Relaxed structures from a DFT study of these cases:
- a single Rh adatom on Si(111), with one CH3 on each top Si atom
- a 2-atom Rh cluster on Si(111), with one CH3 on each top Si atom
- a 3-atom Rh cluster on Si(111), with one CH3 on each top Si atom
- a 4-atom Rh cluster on Si(111), with one CH3 on each top Si atom
- a 5-atom Rh cluster on Si(111), with one CH3 on each top Si atom
- a 6-atom Rh cluster on Si(111), with one CH3 on each top Si atom

They can include metastable forms and reference structures, such as a clean host or a free molecule. Learned potentials proposed many of the starting structures, and made any amorphous part.

A slab (C9H36Rh4Si54), relaxed in PBEsol with the first 27 atoms held:
103
Lattice="11.531 0 0 -5.7655 9.9861 0 0 0 29.4" pbc="T T F"
H 1.919 1.111 2
H 5.762 1.111 2
H 9.606 1.111 2
H -0.003 4.44 2
H 3.841 4.44 2
H 7.684 4.44 2
H -1.925 7.769 2
H 1.919 7.769 2
H 5.762 7.769 2
Si 1.919 1.111 3.496
Si 5.762 1.111 3.496
Si 9.606 1.111 3.496
Si -0.003 4.44 3.496
Si 3.841 4.44 3.496
Si 7.684 4.44 3.496
Si -1.925 7.769 3.496
Si 1.919 7.769 3.496
Si 5.762 7.769 3.496
Si 3.841 0.002 4.28
Si 7.684 0.002 4.28
Si 11.528 0.002 4.28
Si 1.919 3.33 4.28
Si 5.762 3.33 4.28
Si 9.606 3.33 4.28
Si -0.003 6.659 4.28
Si 3.841 6.659 4.28
Si 7.684 6.659 4.28
Si 7.7 0.005 6.636
Si 11.517 0.005 6.637
Si 5.75 3.341 6.636
Si -1.858 3.392 6.6
Si 1.831 3.356 6.6
Si 0.017 6.569 6.6
Si 3.842 6.647 6.637
Si -3.838 6.666 6.637
Si -1.93 9.971 6.636
Si 3.721 2.295 7.369
Si 7.809 2.286 7.368
Si 5.774 5.562 7.448
Si -0.01 8.736 7.367
Si -3.864 8.881 7.448
Si 3.846 8.861 7.448
Si -0.026 2.201 7.455
Si 1.947 5.538 7.455
Si -1.931 5.578 7.455
Rh 5.763 1.109 7.866
Rh 3.877 0.029 9.615
Rh 7.64 0.019 9.617
Rh 5.768 3.284 9.614
Si 3.553 2.407 9.689
Si 7.989 2.376 9.687
Si -0.022 8.534 9.687
Si -0.031 2.208 9.809
Si 1.942 5.531 9.81
Si -1.923 5.578 9.81
Si 5.792 5.669 9.798
Si -3.967 8.844 9.798
Si 3.929 8.792 9.797
Si 5.761 1.111 10.622
Si -0.004 4.439 10.58
Si 9.656 1.011 10.707
Si 1.87 1.096 10.684
Si 3.902 4.533 10.707
Si 7.694 4.488 10.685
Si 1.954 7.733 10.685
Si -2.037 7.774 10.707
Si 5.761 7.768 10.737
C 5.76 1.113 12.518
C -0.004 4.438 12.486
C 1.865 1.109 12.582
C 9.655 1.078 12.602
C 3.845 4.5 12.603
C 7.709 4.484 12.582
C -1.977 7.738 12.602
C 1.942 7.721 12.582
C 5.76 7.768 12.626
H 5.474 0.121 12.905
H 6.761 1.362 12.905
H 5.043 1.856 12.903
H 9.158 1.998 12.949
H -0.677 3.658 12.877
H 1.007 4.245 12.877
H -0.343 5.41 12.878
H -0.931 7.708 12.948
H 1.311 0.246 12.984
H 9.103 0.219 13.012
H 2.9 1.05 12.953
H 10.679 1.07 13.009
H 1.4 2.028 12.973
H 3.293 3.611 12.95
H 7.142 3.616 12.953
H 4.865 4.447 13.012
H 8.737 4.428 12.973
H 3.344 5.393 13.008
H 7.237 5.394 12.985
H -2.496 6.855 13.007
H 1.386 6.854 12.972
H 5.144 6.939 13.008
H 6.785 7.649 13.009
H 2.966 7.682 12.987
H -2.445 8.646 13.014
H 1.466 8.641 12.954
H 5.35 8.716 13.009

A slab (C9H36Rh4Si54), relaxed in rev-vdW-DF2 with the first 27 atoms held:
103
Lattice="11.531 0 0 -5.7655 9.9861 0 0 0 29.4" pbc="T T F"
H 1.919 1.111 2
H 5.762 1.111 2
H 9.606 1.111 2
H -0.003 4.44 2
H 3.841 4.44 2
H 7.684 4.44 2
H -1.925 7.769 2
H 1.919 7.769 2
H 5.762 7.769 2
Si 1.919 1.111 3.496
Si 5.762 1.111 3.496
Si 9.606 1.111 3.496
Si -0.003 4.44 3.496
Si 3.841 4.44 3.496
Si 7.684 4.44 3.496
Si -1.925 7.769 3.496
Si 1.919 7.769 3.496
Si 5.762 7.769 3.496
Si 3.841 0.002 4.28
Si 7.684 0.002 4.28
Si 11.528 0.002 4.28
Si 1.919 3.33 4.28
Si 5.762 3.33 4.28
Si 9.606 3.33 4.28
Si -0.003 6.659 4.28
Si 3.841 6.659 4.28
Si 7.684 6.659 4.28
Si 7.704 0.007 6.648
Si 5.747 3.344 6.648
Si -1.863 3.395 6.609
Si 1.831 3.351 6.609
Si 0.022 6.572 6.609
Si -1.93 9.968 6.648
Si 11.514 0.001 6.653
Si 3.848 6.646 6.653
Si -3.84 6.671 6.653
Si 3.722 2.301 7.387
Si 7.813 2.282 7.387
Si -0.014 8.736 7.386
Si -0.032 2.201 7.479
Si 1.95 5.534 7.478
Si -1.928 5.583 7.478
Si 5.777 5.559 7.478
Si -3.863 8.886 7.479
Si 3.841 8.86 7.479
Rh 5.761 1.112 7.947
Si 3.523 2.431 9.71
Si 8.024 2.39 9.709
Si -0.027 8.499 9.709
Rh 3.927 0.05 9.767
Rh 7.598 0.054 9.767
Si -0.047 2.206 9.849
Rh 5.759 3.231 9.768
Si 1.952 5.521 9.849
Si -1.917 5.594 9.848
Si 5.803 5.647 9.848
Si 3.903 8.794 9.849
Si -3.952 8.864 9.849
Si -0.004 4.439 10.622
Si 1.863 1.131 10.75
Si 7.729 4.477 10.75
Si 9.663 0.999 10.788
Si 5.761 1.111 10.836
Si 3.908 4.547 10.786
Si 1.927 7.712 10.751
Si -2.051 7.774 10.787
Si 5.761 7.768 10.759
C -0.004 4.44 12.538
C 1.847 1.136 12.658
C 5.76 1.111 12.738
C 9.663 1.091 12.691
C 3.829 4.501 12.691
C 7.741 4.488 12.659
C -1.971 7.726 12.69
C 1.931 7.695 12.659
C 5.762 7.768 12.659
H -0.655 3.646 12.93
H 1.009 4.274 12.931
H -0.366 5.401 12.931
H 1.307 0.261 13.049
H 2.878 1.088 13.034
H 9.145 2.003 13.025
H 3.291 3.602 13.025
H 7.185 3.618 13.034
H 5.163 6.931 13.046
H -0.922 7.718 13.024
H 6.786 7.667 13.046
H 1.443 8.605 13.036
H 5.337 8.704 13.046
H 5.463 0.124 13.125
H 9.123 0.227 13.108
H 10.679 1.106 13.109
H 6.763 1.348 13.125
H 5.053 1.861 13.123
H 1.368 2.04 13.06
H 4.846 4.457 13.107
H 8.763 4.451 13.059
H 3.315 5.378 13.107
H 7.253 5.392 13.05
H -2.466 6.838 13.107
H 1.4 6.821 13.061
H 2.959 7.679 13.05
H -2.448 8.625 13.108

A slab (C9H36Rh5Si54), relaxed in r2SCAN+rVV10 with the first 27 atoms held:
104
Lattice="11.531 0 0 -5.7655 9.9861 0 0 0 29.4" pbc="T T F"
H 1.919 1.111 2
H 5.762 1.111 2
H 9.606 1.111 2
H -0.003 4.44 2
H 3.841 4.44 2
H 7.684 4.44 2
H -1.925 7.769 2
H 1.919 7.769 2
H 5.762 7.769 2
Si 1.919 1.111 3.496
Si 5.762 1.111 3.496
Si 9.606 1.111 3.496
Si -0.003 4.44 3.496
Si 3.841 4.44 3.496
Si 7.684 4.44 3.496
Si -1.925 7.769 3.496
Si 1.919 7.769 3.496
Si 5.762 7.769 3.496
Si 3.841 0.002 4.28
Si 7.684 0.002 4.28
Si 11.528 0.002 4.28
Si 1.919 3.33 4.28
Si 5.762 3.33 4.28
Si 9.606 3.33 4.28
Si -0.003 6.659 4.28
Si 3.841 6.659 4.28
Si 7.684 6.659 4.28
Si 11.507 0.018 6.645
Si 5.763 3.3 6.638
Si -1.862 3.439 6.595
Si 1.899 3.35 6.605
Si 0.016 6.576 6.605
Si 3.869 6.572 6.631
Si -3.851 6.686 6.645
Si 1.923 9.914 6.627
Si -1.937 9.959 6.647
Si 7.852 2.242 7.378
Si 0.013 2.284 7.431
Si 3.761 2.264 7.407
Si -0.025 8.72 7.42
Si 3.857 8.767 7.416
Si 1.943 5.535 7.47
Si 5.805 5.528 7.483
Si -1.941 5.607 7.462
Si -3.887 8.901 7.461
Rh 5.82 1.067 7.898
Rh 9.818 0.944 8.498
Rh 5.826 3.29 9.579
Rh 3.933 0.054 9.728
Si 3.575 2.396 9.731
Si -0.005 8.546 9.747
Si -0.009 2.199 9.847
Si 8.023 2.352 9.758
Si 1.928 5.524 9.831
Si -1.932 5.573 9.821
Si 5.768 5.685 9.845
Si 3.876 8.771 9.809
Si -3.935 8.869 9.816
Rh 7.588 0.053 9.857
Si -0.02 4.422 10.603
Si 1.874 1.105 10.731
Si 3.89 4.527 10.708
Si 7.688 4.503 10.71
Si -2.015 7.758 10.733
Si 5.759 7.829 10.746
Si 5.739 1.191 10.774
Si 1.941 7.697 10.763
Si 9.633 1.033 10.898
C -0.015 4.446 12.509
C 1.873 1.107 12.629
C 3.849 4.479 12.603
C 7.718 4.46 12.605
C -1.973 7.717 12.63
C 5.792 7.753 12.634
C 5.687 1.236 12.666
C 1.93 7.663 12.661
C 9.716 1.014 12.791
H -0.66 3.657 12.901
H 0.992 4.28 12.896
H -0.372 5.402 12.896
H 1.343 0.236 13.02
H 5.358 0.26 13.033
H 2.897 1.068 13.001
H 1.391 2.002 13.025
H 5 1.993 13.048
H 3.267 3.625 12.954
H 7.157 3.596 12.963
H 4.86 4.388 13.004
H 8.74 4.388 12.981
H 3.396 5.384 13.01
H 7.261 5.355 13.03
H -2.465 6.832 13.036
H 5.183 6.921 12.991
H 6.811 7.611 12.996
H -0.939 7.717 12.979
H -2.461 8.605 13.034
H 1.417 8.553 13.03
H 6.682 1.428 13.074
H 1.427 6.779 13.055
H 2.947 7.679 13.056
H 5.399 8.675 13.066
H 9.195 0.138 13.178
H 10.739 1.024 13.164
H 9.207 1.905 13.167

A slab (C9H36Rh5Si54), relaxed in r2SCAN+rVV10 with the first 27 atoms held:
104
Lattice="11.531 0 0 -5.7655 9.9861 0 0 0 29.4" pbc="T T F"
H 1.919 1.111 2
H 5.762 1.111 2
H 9.606 1.111 2
H -0.003 4.44 2
H 3.841 4.44 2
H 7.684 4.44 2
H -1.925 7.769 2
H 1.919 7.769 2
H 5.762 7.769 2
Si 1.919 1.111 3.496
Si 5.762 1.111 3.496
Si 9.606 1.111 3.496
Si -0.003 4.44 3.496
Si 3.841 4.44 3.496
Si 7.684 4.44 3.496
Si -1.925 7.769 3.496
Si 1.919 7.769 3.496
Si 5.762 7.769 3.496
Si 3.841 0.002 4.28
Si 7.684 0.002 4.28
Si 11.528 0.002 4.28
Si 1.919 3.33 4.28
Si 5.762 3.33 4.28
Si 9.606 3.33 4.28
Si -0.003 6.659 4.28
Si 3.841 6.659 4.28
Si 7.684 6.659 4.28
Si -0.002 0.038 6.644
Si 3.843 0.059 6.631
Si -1.902 3.337 6.621
Si 1.813 3.368 6.597
Si 5.745 3.376 6.637
Si 0.01 6.555 6.606
Si 3.86 6.626 6.631
Si 1.905 9.771 6.588
Si -3.801 6.771 6.65
Si 7.894 1.9 7.443
Si -0.071 8.728 7.359
Si 3.898 8.836 7.43
Si -0.036 2.239 7.475
Si 3.732 2.486 7.456
Si -1.92 5.631 7.51
Si 1.947 5.551 7.467
Si 5.812 5.696 7.51
Si -3.836 8.981 7.498
Rh 5.638 1.184 7.848
Rh 7.702 4.141 7.851
Rh 7.686 0.373 9.483
Rh 5.725 3.413 9.624
Rh 3.859 0.172 9.706
Si 0.019 8.774 9.675
Si 0.005 2.324 9.829
Si 3.507 2.535 9.761
Si 7.995 2.683 9.803
Si 1.92 5.646 9.826
Si 3.897 8.971 9.791
Si -1.913 5.733 9.886
Si 5.718 5.831 9.873
Si -3.921 8.915 9.867
Si 5.751 1.267 10.628
Si -0.008 4.555 10.621
Si 1.979 7.89 10.617
Si 1.849 1.182 10.749
Si 9.645 1.237 10.69
Si 3.851 4.654 10.766
Si 7.648 4.766 10.787
Si -1.934 7.925 10.765
Si 5.723 7.956 10.754
C 5.823 1.244 12.521
C -0.001 4.541 12.526
C 1.93 7.911 12.514
C 1.849 1.235 12.647
C 9.627 1.231 12.589
C 5.721 7.966 12.646
C 3.803 4.613 12.661
C 7.619 4.711 12.689
C -1.92 7.897 12.663
H 5.539 0.267 12.915
H 6.824 1.489 12.884
H 5.128 1.987 12.92
H -0.658 3.759 12.913
H 1.002 4.366 12.919
H -0.353 5.498 12.915
H 1.312 7.094 12.89
H 2.931 7.799 12.933
H 1.515 8.851 12.878
H 9.066 0.375 12.968
H 2.878 1.206 13.011
H 10.639 1.189 12.996
H 1.374 2.142 13.024
H 9.149 2.138 12.966
H 3.271 3.728 13.016
H 7.036 3.853 13.025
H 5.139 7.128 13.03
H -0.896 7.869 13.042
H 6.74 7.88 13.028
H 5.287 8.89 13.031
H 1.322 0.377 13.067
H 4.816 4.58 13.063
H 8.634 4.611 13.079
H 3.299 5.493 13.064
H 7.176 5.613 13.115
H -2.447 7.025 13.054
H -2.397 8.796 13.056

A slab (C9H36Rh5Si54), relaxed in r2SCAN+rVV10 with the first 27 atoms held:
104
Lattice="11.531 0 0 -5.7655 9.9861 0 0 0 29.4" pbc="T T F"
H 1.919 1.111 2
H 5.762 1.111 2
H 9.606 1.111 2
H -0.003 4.44 2
H 3.841 4.44 2
H 7.684 4.44 2
H -1.925 7.769 2
H 1.919 7.769 2
H 5.762 7.769 2
Si 1.919 1.111 3.496
Si 5.762 1.111 3.496
Si 9.606 1.111 3.496
Si -0.003 4.44 3.496
Si 3.841 4.44 3.496
Si 7.684 4.44 3.496
Si -1.925 7.769 3.496
Si 1.919 7.769 3.496
Si 5.762 7.769 3.496
Si 3.841 0.002 4.28
Si 7.684 0.002 4.28
Si 11.528 0.002 4.28
Si 1.919 3.33 4.28
Si 5.762 3.33 4.28
Si 9.606 3.33 4.28
Si -0.003 6.659 4.28
Si 3.841 6.659 4.28
Si 7.684 6.659 4.28
Si 0.015 0.012 6.622
Si 3.756 0.068 6.605
Si 7.496 0.112 6.59
Si 1.898 3.217 6.596
Si -1.888 3.316 6.645
Si 5.745 3.371 6.631
Si 0.053 6.638 6.63
Si 3.869 6.624 6.636
Si -3.717 6.641 6.651
Si 7.679 2.303 7.431
Si -0.161 8.901 7.351
Si 3.662 9.211 7.445
Si -0.003 2.177 7.475
Si 3.859 2.247 7.465
Si 2.1 5.318 7.458
Si -1.821 5.506 7.505
Si 5.925 5.522 7.514
Si -3.772 8.837 7.51
Rh 1.921 7.615 7.854
Rh 5.507 7.93 7.852
Rh 2.24 9.797 9.49
Rh 3.9 6.585 9.638
Rh 0.154 6.578 9.704
Si -0.083 8.938 9.667
Si 0.093 2.173 9.829
Si 3.932 2.164 9.822
Si 7.798 2.219 9.79
Si 2.031 5.102 9.762
Si 4.4 8.916 9.804
Si 5.993 5.371 9.873
Si -1.93 5.458 9.876
Si -3.674 8.791 9.885
Si 2.021 1.045 10.617
Si 5.902 1.09 10.612
Si 2.043 7.676 10.631
Si 9.738 1.079 10.691
Si 0.029 4.337 10.752
Si 4.041 4.336 10.762
Si 7.827 4.305 10.765
Si 6.033 7.576 10.785
Si -1.789 7.674 10.767
C 5.892 1.042 12.51
C 2.012 1.057 12.523
C 2.061 7.75 12.524
C 9.721 1.069 12.59
C 0.075 4.307 12.65
C 3.977 4.314 12.657
C 7.836 4.302 12.656
C 5.977 7.574 12.687
C -1.8 7.71 12.666
H 6.493 0.21 12.877
H 2.66 0.269 12.912
H 1.006 0.883 12.908
H 4.874 0.926 12.886
H 2.367 2.01 12.919
H 6.302 1.964 12.925
H 2.364 6.777 12.921
H 1.073 7.987 12.924
H 2.771 8.498 12.883
H 10.267 0.201 12.967
H 8.699 1.012 12.967
H 10.191 1.965 12.998
H 0.616 3.438 13.027
H 8.424 3.468 13.042
H 6.819 4.213 13.042
H 2.944 4.296 13.009
H 0.568 5.21 13.017
H 8.267 5.231 13.035
H 4.942 7.493 13.024
H -1.32 8.615 13.042
H 4.486 3.437 13.061
H -0.933 4.286 13.07
H 4.456 5.207 13.06
H 6.539 6.739 13.11
H -1.253 6.852 13.063
H -2.818 7.683 13.057
H 6.395 8.502 13.082

A slab (C9H36Rh5Si54), relaxed in PBEsol with the first 27 atoms held:
104
Lattice="11.531 0 0 -5.7655 9.9861 0 0 0 29.4" pbc="T T F"
H 1.919 1.111 2
H 5.762 1.111 2
H 9.606 1.111 2
H -0.003 4.44 2
H 3.841 4.44 2
H 7.684 4.44 2
H -1.925 7.769 2
H 1.919 7.769 2
H 5.762 7.769 2
Si 1.919 1.111 3.496
Si 5.762 1.111 3.496
Si 9.606 1.111 3.496
Si -0.003 4.44 3.496
Si 3.841 4.44 3.496
Si 7.684 4.44 3.496
Si -1.925 7.769 3.496
Si 1.919 7.769 3.496
Si 5.762 7.769 3.496
Si 3.841 0.002 4.28
Si 7.684 0.002 4.28
Si 11.528 0.002 4.28
Si 1.919 3.33 4.28
Si 5.762 3.33 4.28
Si 9.606 3.33 4.28
Si -0.003 6.659 4.28
Si 3.841 6.659 4.28
Si 7.684 6.659 4.28
Si 0.036 0.019 6.616
Si 3.747 0.097 6.597
Si 7.469 0.086 6.593
Si 1.899 3.229 6.596
Si -1.888 3.306 6.642
Si 5.75 3.37 6.627
Si -3.708 6.648 6.647
Si 0.058 6.625 6.631
Si 3.886 6.653 6.63
Si -0.2 8.882 7.344
Si 7.683 2.284 7.429
Si 3.687 9.23 7.416
Si 0.001 2.182 7.478
Si 3.86 2.268 7.47
Si 2.125 5.333 7.46
Si -1.819 5.498 7.504
Si 5.934 5.522 7.504
Si -3.747 8.84 7.513
Rh 1.924 7.641 7.813
Rh 5.55 7.928 7.839
Rh 2.241 9.815 9.448
Rh 0.144 6.557 9.623
Rh 3.903 6.561 9.558
Si -0.083 8.944 9.651
Si 0.093 2.173 9.828
Si 3.934 2.178 9.822
Si 7.807 2.226 9.782
Si 2.026 5.069 9.755
Si 4.408 8.912 9.773
Si 6.006 5.363 9.856
Si -1.949 5.464 9.864
Si -3.663 8.796 9.881
Si 2.024 1.05 10.614
Si 5.912 1.097 10.598
Si 2.047 7.667 10.55
Si 9.734 1.071 10.679
Si 0.007 4.347 10.737
Si 7.828 4.3 10.774
Si 4.049 4.351 10.755
Si 6.039 7.564 10.751
Si -1.771 7.671 10.753
C 2.069 7.744 12.444
C 5.902 1.037 12.496
C 2.016 1.064 12.52
C 9.723 1.061 12.579
C 0.078 4.329 12.635
C 3.987 4.335 12.65
C 7.846 4.296 12.665
C 5.969 7.566 12.654
C -1.768 7.703 12.651
H 1.082 8.026 12.845
H 2.814 8.477 12.796
H 6.537 0.215 12.86
H 2.695 0.291 12.912
H 1.006 0.856 12.908
H 4.879 0.882 12.872
H 2.343 2.039 12.915
H 6.284 1.98 12.919
H 2.34 6.755 12.851
H 10.302 0.203 12.958
H 8.695 0.974 12.963
H 10.173 1.981 12.983
H 0.66 3.47 13.004
H 8.462 3.467 13.045
H 2.947 4.283 13.009
H 8.26 5.244 13.042
H 0.55 5.256 12.996
H -1.187 6.856 13.047
H 4.926 7.461 12.992
H -2.795 7.642 13.047
H 6.37 8.514 13.046
H -1.314 8.633 13.026
H 4.532 3.466 13.052
H 6.824 4.18 13.058
H -0.932 4.271 13.071
H 4.443 5.252 13.054
H 6.556 6.737 13.081

A slab (C9H36Rh5Si54), relaxed in rev-vdW-DF2 with the first 27 atoms held:
104
Lattice="11.531 0 0 -5.7655 9.9861 0 0 0 29.4" pbc="T T F"
H 1.919 1.111 2
H 5.762 1.111 2
H 9.606 1.111 2
H -0.003 4.44 2
H 3.841 4.44 2
H 7.684 4.44 2
H -1.925 7.769 2
H 1.919 7.769 2
H 5.762 7.769 2
Si 1.919 1.111 3.496
Si 5.762 1.111 3.496
Si 9.606 1.111 3.496
Si -0.003 4.44 3.496
Si 3.841 4.44 3.496
Si 7.684 4.44 3.496
Si -1.925 7.769 3.496
Si 1.919 7.769 3.496
Si 5.762 7.769 3.496
Si 3.841 0.002 4.28
Si 7.684 0.002 4.28
Si 11.528 0.002 4.28
Si 1.919 3.33 4.28
Si 5.762 3.33 4.28
Si 9.606 3.33 4.28
Si -0.003 6.659 4.28
Si 3.841 6.659 4.28
Si 7.684 6.659 4.28
Si 0.009 0.016 6.628
Si 3.739 0.076 6.617
Si 7.464 0.11 6.593
Si 1.891 3.216 6.605
Si 5.737 3.377 6.641
Si 0.061 6.637 6.64
Si 3.873 6.627 6.639
Si -1.893 3.311 6.654
Si -3.703 6.636 6.659
Si 7.669 2.302 7.449
Si -0.187 8.897 7.382
Si -0.009 2.178 7.5
Si 3.853 2.255 7.492
Si 2.117 5.314 7.483
Si -1.809 5.502 7.522
Si 5.934 5.53 7.53
Si -3.776 8.827 7.539
Si 3.65 9.273 7.49
Rh 1.928 7.629 7.867
Rh 5.492 7.94 7.874
Rh 2.227 9.787 9.567
Rh 0.167 6.592 9.746
Rh 3.885 6.606 9.69
Si -0.116 8.961 9.705
Si 7.792 2.221 9.815
Si 2.03 5.071 9.787
Si 0.085 2.175 9.865
Si 3.922 2.176 9.86
Si 5.99 5.375 9.9
Si -1.936 5.465 9.9
Si -3.686 8.789 9.925
Si 4.433 8.945 9.852
Si 2.012 1.047 10.657
Si 5.896 1.106 10.663
Si 2.04 7.678 10.726
Si 9.73 1.092 10.755
Si 0.017 4.342 10.795
Si 4.043 4.347 10.814
Si 7.824 4.306 10.798
Si -1.797 7.675 10.817
Si 6.031 7.566 10.855
C 2.001 1.056 12.573
C 5.88 1.058 12.57
C 2.039 7.742 12.63
C 9.717 1.085 12.665
C 0.073 4.317 12.703
C 3.969 4.321 12.718
C 7.834 4.308 12.7
C -1.804 7.707 12.726
C 5.968 7.576 12.767
H 6.5 0.23 12.938
H 4.856 0.921 12.947
H 10.276 0.215 13.04
H 2.675 0.28 12.965
H 0.991 0.853 12.958
H 8.687 1.015 13.042
H 2.33 2.026 12.972
H 6.275 1.994 12.991
H 2.323 6.756 13.03
H 1.044 7.998 13.021
H 2.763 8.485 12.999
H 10.179 1.992 13.078
H 0.629 3.449 13.082
H 4.5 3.45 13.129
H 8.438 3.478 13.093
H 6.811 4.205 13.088
H -0.941 4.286 13.127
H 2.926 4.28 13.065
H 0.561 5.233 13.068
H 4.426 5.234 13.127
H 8.253 5.252 13.077
H -1.237 6.854 13.123
H 4.925 7.485 13.102
H -2.828 7.664 13.123
H -1.335 8.629 13.1
H 6.544 6.747 13.201
H 6.375 8.521 13.157

A slab (C9H36Rh6Si54), relaxed in r2SCAN+rVV10 with the first 27 atoms held:
105
Lattice="11.531 0 0 -5.7655 9.9861 0 0 0 29.4" pbc="T T F"
H 1.919 1.111 2
H 5.762 1.111 2
H 9.606 1.111 2
H -0.003 4.44 2
H 3.841 4.44 2
H 7.684 4.44 2
H -1.925 7.769 2
H 1.919 7.769 2
H 5.762 7.769 2
Si 1.919 1.111 3.496
Si 5.762 1.111 3.496
Si 9.606 1.111 3.496
Si -0.003 4.44 3.496
Si 3.841 4.44 3.496
Si 7.684 4.44 3.496
Si -1.925 7.769 3.496
Si 1.919 7.769 3.496
Si 5.762 7.769 3.496
Si 3.841 0.002 4.28
Si 7.684 0.002 4.28
Si 11.528 0.002 4.28
Si 1.919 3.33 4.28
Si 5.762 3.33 4.28
Si 9.606 3.33 4.28
Si -0.003 6.659 4.28
Si 3.841 6.659 4.28
Si 7.684 6.659 4.28
Si 0.047 0.015 6.636
Si 7.827 0.179 6.601
Si 5.701 3.343 6.63
Si -1.829 3.368 6.602
Si 1.845 3.377 6.602
Si -0.047 6.642 6.623
Si 7.601 6.588 6.635
Si 3.763 6.719 6.648
Si -1.835 9.833 6.593
Si 7.749 2.477 7.414
Si 3.489 1.881 7.501
Si 0.019 2.216 7.473
Si -2.021 5.522 7.49
Si 5.67 5.633 7.537
Si 1.847 5.651 7.53
Si -3.914 8.785 7.491
Si 3.892 8.934 7.456
Si 0.491 8.779 7.578
Rh 5.76 1.157 7.779
Rh 3.749 4.147 7.853
Rh -1.618 7.937 7.976
Rh 3.788 0.237 9.563
Rh 5.693 3.322 9.646
Rh 1.694 9.936 9.583
Si 7.866 2.372 9.719
Si -0.07 2.241 9.826
Si 3.437 2.559 9.814
Si 3.821 8.834 9.825
Si -2.027 5.525 9.867
Si 1.844 5.645 9.899
Si 5.764 5.727 9.901
Si -0.205 8.588 9.924
Si -4.04 8.886 9.851
Si -0.069 4.466 10.627
Si 1.796 1.13 10.736
Si 9.574 1.069 10.659
Si 5.679 1.174 10.665
Si -2.193 7.721 10.747
Si 7.589 4.488 10.781
Si 3.801 4.656 10.787
Si 1.852 7.812 10.816
Si 5.661 7.848 10.793
C -0.071 4.467 12.532
C 9.553 1.127 12.556
C 1.806 1.169 12.634
C 5.696 1.163 12.559
C -2.149 7.774 12.649
C 7.64 4.456 12.677
C 3.819 4.591 12.689
C 1.909 7.812 12.714
C 5.651 7.851 12.687
H 5.967 0.177 12.944
H 8.529 1.062 12.927
H 4.701 1.411 12.937
H 9.995 2.056 12.92
H 0.593 3.696 12.927
H -1.073 4.288 12.928
H 0.272 5.433 12.91
H 2.352 0.311 13.029
H 10.117 0.295 12.98
H 0.791 1.147 13.036
H 6.401 1.895 12.958
H 2.294 2.075 12.997
H 8.186 3.585 13.043
H 4.382 3.718 13.023
H -1.512 6.973 13.031
H -1.734 8.729 12.977
H 6.627 4.411 13.08
H 2.803 4.519 13.08
H 8.127 5.349 13.07
H 4.288 5.479 13.116
H 2.459 6.953 13.102
H 6.224 7.002 13.065
H -3.143 7.663 13.084
H 0.894 7.77 13.114
H 4.635 7.779 13.075
H 2.379 8.722 13.09
H 6.103 8.767 13.071

A slab (C9H36Rh6Si54), relaxed in r2SCAN+rVV10 with the first 27 atoms held:
105
Lattice="11.531 0 0 -5.7655 9.9861 0 0 0 29.4" pbc="T T F"
H 1.919 1.111 2
H 5.762 1.111 2
H 9.606 1.111 2
H -0.003 4.44 2
H 3.841 4.44 2
H 7.684 4.44 2
H -1.925 7.769 2
H 1.919 7.769 2
H 5.762 7.769 2
Si 1.919 1.111 3.496
Si 5.762 1.111 3.496
Si 9.606 1.111 3.496
Si -0.003 4.44 3.496
Si 3.841 4.44 3.496
Si 7.684 4.44 3.496
Si -1.925 7.769 3.496
Si 1.919 7.769 3.496
Si 5.762 7.769 3.496
Si 3.841 0.002 4.28
Si 7.684 0.002 4.28
Si 11.528 0.002 4.28
Si 1.919 3.33 4.28
Si 5.762 3.33 4.28
Si 9.606 3.33 4.28
Si -0.003 6.659 4.28
Si 3.841 6.659 4.28
Si 7.684 6.659 4.28
Si -0.033 0.063 6.624
Si 3.726 0.076 6.602
Si 7.425 0.087 6.59
Si -1.899 3.327 6.626
Si 1.945 3.252 6.607
Si 5.75 3.369 6.638
Si -0.001 6.618 6.634
Si 3.845 6.626 6.634
Si -3.8 6.666 6.655
Si 7.687 2.282 7.414
Si -0.219 8.868 7.371
Si 3.653 9.21 7.371
Si 0.022 2.241 7.468
Si 3.881 2.235 7.489
Si 2.05 5.33 7.538
Si -1.895 5.506 7.496
Si 5.854 5.502 7.572
Si -3.74 8.843 7.586
Rh 1.901 7.619 7.817
Rh 5.577 7.934 7.787
Rh 3.977 6.375 9.509
Rh 2.232 9.763 9.511
Si 7.907 2.144 9.746
Si 4.195 8.638 9.731
Si -0.02 8.832 9.688
Si 0.19 2.13 9.815
Si 4.073 2.117 9.846
Rh 0.276 6.486 9.791
Si 2.097 4.96 9.854
Si -1.842 5.334 9.859
Si 6.131 5.343 9.915
Si -3.273 8.79 9.922
Rh -5.38 9.727 9.948
Si 6.015 0.986 10.629
Si 9.832 0.954 10.682
Si 2.164 7.564 10.671
Si 2.242 1.044 10.791
Si 0.085 4.232 10.822
Si 7.926 4.19 10.788
Si 4.163 4.266 10.796
Si 6.165 7.507 10.827
Si -1.636 7.476 10.877
C 5.993 0.966 12.527
C 9.734 0.982 12.578
C 2.19 7.631 12.566
C 2.249 1.099 12.692
C 0.125 4.197 12.716
C 7.931 4.202 12.679
C 4.083 4.287 12.691
C 5.983 7.455 12.72
C -1.71 7.581 12.765
H 6.577 0.124 12.902
H 4.971 0.867 12.896
H 8.707 1.046 12.939
H 6.415 1.882 12.943
H 1.183 7.822 12.943
H 2.853 8.409 12.948
H 10.184 0.07 12.976
H 10.298 1.826 12.979
H 3.053 4.22 13.042
H 8.34 5.145 13.046
H 2.518 6.668 12.967
H 4.931 7.5 13.008
H 2.766 0.218 13.081
H 1.221 1.057 13.058
H 2.733 1.986 13.102
H 0.692 3.34 13.082
H 4.639 3.447 13.111
H 8.53 3.385 13.082
H -0.878 4.149 13.141
H 6.913 4.101 13.059
H 0.602 5.109 13.079
H 4.515 5.211 13.078
H -2.74 7.571 13.126
H 6.48 8.329 13.146
H -1.236 8.502 13.111
H 6.419 6.555 13.157
H -1.176 6.739 13.209
